| Crystal | Case | Functional | Remark | Overall reaction energy per atom removed [eV] |
|---|---|---|---|---|
| ScF3(100) at its sixfold site | reaction Sc* + 3 F* + pyridine(g) → Sc vacancy + ScF3(py)(g) (py = pyridine) at a top Sc atom (originally bonded to 6 F), 1.62 nm² cell | HSE06-D3(BJ)//r2SCAN+rVV10 | not checked against measurements; includes a rearrangement of the surface; the vacancy's form may be peculiar to r2SCAN+rVV10 | 3.49 |
| MnCl<sub>2</sub> surface with (10-14) orientation | reaction Mn* + 2 Cl* + 2 HBr(g) → Mn vacancy + MnBr2(g) + 2 HCl(g) at a top Mn atom (originally bonded to 5 Cl), 1.58 nm² slab cell | r2SCAN+rVV10 | this method missed its lab check on which materials etch | 2.60 |
| GaF<sub>3</sub>(01-12) with one added GaF<sub>3</sub> unit | reaction Ga* + 3 F* + 2 NH3(g) → GaF3(NH3)2(g) at the added Ga atom (originally bonded to 6 F), 2.01 nm² slab cell | RPBE//r2SCAN+rVV10 | not checked against measurements | -0.98 |
| non-crystalline ZrF<sub>4</sub> | reaction Zr* + 4 F* + 2 SiI4(g) → Zr vacancy + ZrF2I2(g) + 2 SiFI3(g) at a top Zr atom (originally bonded to 6 F), 1.39 nm² slab cell | HSE06-D3(BJ)//r2SCAN+rVV10 | r2SCAN+rVV10 missed its lab check on which materials etch; one site of one small amorphous model | 2.43 |
| F-covered monoclinic ZrO<sub>2</sub>(-111), 18.0 F atoms/nm² | reaction Zr* + 4 F* + 2 pyridine(g) → Zr vacancy + ZrF4(py)2(g) (py = pyridine) at a top Zr atom (originally bonded to 6 F; already out on the surface, 6.4 Å from its lattice site), on a reconstructed surface, cell area 1.33 nm² | RPBE//r2SCAN+rVV10 | not checked against measurements; the surface has many rebuilt forms, and lower ones may exist; the surface is metastable, as it has a lower form | -0.18 |
| HfF4(100) with one added HfF4 unit | reaction Hf* + 4 F* + 3 H2(g) → HfH3F(g) + 3 HF(g) at the added Hf atom (originally bonded to 6 F), 1.52 nm² cell | r2SCAN+rVV10 | this method missed its lab check on which materials etch | 9.11 |
| bare anatase TiO2(101) | reaction Ti* + 4 CF3COOH(g) → Ti vacancy holding 4 H + Ti(CF3COO)4(g) at a top Ti atom (originally bonded to 5 O), 1.55 nm² cell | rev-vdW-DF2//r2SCAN+rVV10 | r2SCAN+rVV10 missed its lab check on which materials etch; the last uptake includes an O atom's return to its site | -0.50 |
| LaCl<sub>3</sub> surface with (10-10) orientation | reaction La* + 3 Cl* + 3 H2O(g) → La vacancy + La(OH)3(g) + 3 HCl(g) at a top La atom (originally bonded to 8 Cl), 1.96 nm² slab cell | RPBE//r2SCAN+rVV10 | r2SCAN+rVV10 missed its lab check on which materials etch | 4.12 |